Computed values

Within r2SCAN, the Σ65 (740)[001] symmetric tilt grain boundary in diamond-cubic Si (remark: from thin grains and few k-points, so it can be tenths of an eV off) is found to have a highest occupied level relative to the bulk valence band maximum of 0.00 eV and a lowest empty level relative to the bulk conduction band minimum of 0.08 eV.
Within r2SCAN, the Σ3 (22-1)/(001)[1-10] asymmetric tilt grain boundary in rock-salt MgO (remark: from thin grains and few k-points, so it can be tenths of an eV off; the two grains' band edges are offset, which narrows the gap) is found to have a highest occupied level relative to the bulk valence band maximum of -0.03 eV and a lowest empty level relative to the bulk conduction band minimum of -1.31 eV.